First-principles data

| compound | system | functional | remark | result |
|---|---|---|---|---|
| Si(111), with one F on each top Si atom | etch step (*Si)3Si• + NF3(g) → (*Si)3SiF + NF2(g) (the dangling bond taking F from NF3), 1.15 nm² cell | r²SCAN+rVV10 | this method missed its lab check on barriers; semilocal DFT tends to lower or remove radicals' barriers | activation barrier (from the adsorbed state) 0.14 eV; transition-state energy (relative to the separated reactants) -0.08 eV; reverse barrier (from the adsorbed products) 3.21 eV; overall barrier (largest rise from any state to a later one, desorption included) 0.14 eV |
| clean (100) surface of TiN | reaction Hf(NMe2)4 → C8H23HfN4* + H* (by C-H scission, on the surface's metal atoms; Hf(NMe2)4 = tetrakis(dimethylamido)hafnium) at a full inhibitor layer of pyridine (bound by pyridine → C5H4N* + ½ H2; 4.5 per nm²), less one molecule per cell,, cell footprint 1.78 nm² | rev-vdW-DF2//r²SCAN+rVV10 | not checked against measurements; a higher saddle may lie on the way; its electronic state is in doubt | activation barrier (from the adsorbed state) 2.52 eV |
| glassy AlN | reaction Al-N + NH3 → Al-NH2 + H-N of one molecule with one Al-N bond, for a single typical 1.84 Å bond, target Al 4-fold coordinated by N, leaving N 4-fold by Al at 85°, 126° and 129° to the bond | r²SCAN on r²SCAN+rVV10 geometries | barely checked against measurements; a learned potential made the glass; other bonds change too; probably about 0.2 eV too low, to judge by coupled cluster on molecules; the search is unsure in glasses with a metal; the attacked bond doesn't fully break | activation barrier (from the molecule's lowest state beside the bond) 0.75 eV |
| amorphous Si₃N₄ surface with 4.3 NH₂ nm⁻² and 4.3 NH nm⁻² | reaction N-H* + ZrCl4 → N-ZrCl3* + HCl, cell footprint 1.16 nm² | rev-vdW-DF2//r²SCAN+rVV10 | r2SCAN+rVV10 missed its lab check on barriers; an unconfirmed saddle; its edge-sharing tetrahedra may be unusually reactive; one patch of a glass that a learned potential made; the slab has a lower form | activation barrier (from the adsorbed state) 1.07 eV; transition-state energy (relative to the separated reactants) -0.79 eV |
| amorphous SiO₂ with an OH coverage of 4.1 nm⁻² | etch step (*O)3Si(OH) + HF(g) → (*O)2SiF(OH) + *OH (HF breaking the Si-O back bond), initial first coordination shell of one Si: four O neighbors at 1.60, 1.63, 1.64, 1.64 Å, in-plane cell area 1.45 nm² | rev-vdW-DF2//r²SCAN+rVV10 | r2SCAN+rVV10 missed its lab check on barriers; a higher saddle may lie on the way; one patch of a glass that a learned potential made; one site of one small amorphous model; the surface is metastable, as it has a lower form | activation barrier (from the adsorbed state) 1.23 eV; transition-state energy (relative to the separated reactants) 0.68 eV; reverse barrier 1.76 eV |
| amorphous HfF4 | ligand transfer F* + SiCl2(CH3)2 → Cl* + SiFCl(CH3)2, which hands Cl to a top Hf atom (originally bonded to 6 F), 1.39 nm² cell | RPBE//r²SCAN+rVV10 | r2SCAN+rVV10 missed its lab check on barriers; one site of one small amorphous model | activation barrier (from the adsorbed state) 0.90 eV; transition-state energy (relative to the separated reactants) 0.95 eV; reverse barrier (from the adsorbed products) 0.67 eV; overall barrier (largest rise from any state to a later one, desorption included) 0.95 eV |
| amorphous Al2O3 with 7.2 OH per nm² | reaction Mo(NMe2)4 → Mo(NMe2)3* + NMe2* (with one of the surface's OH pulled off it and onto the Mo in the product's settled form, so that the unit has no bond to the surface; Mo(NMe2)4 = tetrakis(dimethylamido)molybdenum), 1.11 nm² cell | HSE06-D3(BJ)//r²SCAN+rVV10 | r2SCAN+rVV10 missed its lab check on barriers; a higher saddle may lie on the way; a lower, reacted state exists; a structure isn't fully relaxed; crowded by its periodic images; one patch of a glass that a learned potential made; other bonds change too; the slab has a lower form | activation barrier (from the adsorbed state) 1.34 eV |
| amorphous HfO₂ with 6.7 OH/nm² | reaction C11H19O2* + H* → Hthd at a full inhibitor layer of 2,2,6,6-tetramethyl-3,5-heptanedione (enol) (bound by Hthd + OH* → C11H19O2* + H2O; 1.7 per nm²), cell footprint 1.19 nm² | r²SCAN+rVV10 | this method missed its lab check on layers' densities and losses; one patch of a glass that a learned potential made | activation barrier 1.27 eV; reaction energy (to the adsorbed products) 1.04 eV; reaction energy (to the separated products) 2.06 eV; desorption energy of the gaseous product 1.02 eV |
| Si₀.₅Ge₀.₅(100)-2×1 surface with one hydrogen atom bonded to each end of every dimer | reaction AsH3 → AsH2* + H* (opening one of the surface's Si-Ge bonds), cell footprint 1.22 nm² | r²SCAN+rVV10 | this method missed its lab check on barriers; one random arrangement of the alloy | activation barrier (from the adsorbed state) 1.83 eV; transition-state energy (relative to the separated reactants) 1.61 eV |
| unmodified (001) face of monoclinic-phase WO₃ | ligand transfer O* + SOCl2 → O-SOCl* + Cl*, which hands Cl to a top W atom (originally bonded to 5 O), simulation cell with a 1.08 nm² cross-section parallel to the surface | rev-vdW-DF2//r²SCAN+rVV10 | not checked against measurements | activation barrier (from the adsorbed state) 0.72 eV; transition-state energy (relative to the separated reactants) 0.04 eV; overall barrier (largest rise from any state to a later one) 0.72 eV |
| hydroxylated monoclinic ZrO2(-111), with 4.5 bridging OH per nm², carrying the product of O-H* + MoO2Cl2 → O-MoO2Cl* + HCl | reaction MoO2Cl* + H2 → MoHO2* + HCl, cell footprint 1.33 nm² | optB88-vdW//r²SCAN+rVV10 | not checked against measurements; the precursor's own reaction is doubtful | activation barrier (from the adsorbed state) 1.80 eV; transition-state energy (relative to the separated reactants) 1.62 eV; reaction energy (from the separated reactants to the adsorbed products) 1.42 eV; reaction energy (from the separated reactants to the separated products) 1.64 eV; desorption energy of the gaseous product 0.21 eV |
| clean Si(001)-2×1 | reaction SiH4(g) → SiH3* + H* (dissociative adsorption; SiH3 goes to the C atom and H to the Si atom) at the two atoms of one dimer (bare Si and bare C), 2.36 nm² cell | HSE06-D3(BJ)//r²SCAN+rVV10 | r2SCAN+rVV10 missed its lab check on barriers | activation barrier (from the adsorbed state) 0.04 eV; transition-state energy (relative to the separated reactants) -0.40 eV; reverse barrier 2.02 eV; overall barrier (largest rise from any state to a later one) 0.04 eV |
| bare bixbyite In2O3(111) | reaction Hf(NMe2)4 → Hf(NMe2)3* + NMe2* (dissociative adsorption), cell cross-section 1.78 nm² parallel to the surface | HSE06-D3(BJ)//r²SCAN+rVV10 | r2SCAN+rVV10 missed its lab check on barriers; a higher saddle may lie on the way; the saddle covers only a later part of the step | activation barrier (from the adsorbed state) 0.92 eV; transition-state energy (relative to the separated reactants) -2.47 eV; overall barrier (largest rise from any state to a later one) 0.92 eV |
| Ru(0001) with a (2×2) overlayer of 0.25 ML O in hcp hollow sites | reaction RuCp2 → C10H9Ru* + H* (by C-H scission, on the surface's metal atoms; RuCp2 = bis(cyclopentadienyl)ruthenium), cell footprint 1.01 nm² | RPBE//r²SCAN+rVV10 | r2SCAN+rVV10 missed its lab check on barriers | activation barrier (from the adsorbed state) 0.70 eV; transition-state energy (relative to the separated reactants) 1.13 eV |
| H-terminated Ge(110) (one H per surface Ge atom) | etch step (*Ge)(*GeH)2GeF + HCl(g) → (*Ge)(*GeH)GeClF + *GeH2 (HCl breaking the Ge-Ge chain bond), computational cell spanning 1.36 nm² in the surface plane | r²SCAN+rVV10 | this method missed its lab check on barriers | activation barrier (from the adsorbed state) 1.91 eV; transition-state energy (relative to the separated reactants) 1.57 eV; reverse barrier 1.30 eV |
| bare molybdenum(110) | reaction Ru(C6H6)(chd) → C12H13Ru* + H* (by C-H scission; Ru(C6H6)(chd) = (benzene)(1,3-cyclohexadiene)ruthenium), cell footprint 1.12 nm² | RPBE//r²SCAN+rVV10 | r2SCAN+rVV10 missed its lab check on barriers; crowded by its periodic images; the adsorbed molecule has a nearly broken bond | activation barrier (from the adsorbed state) 1.52 eV |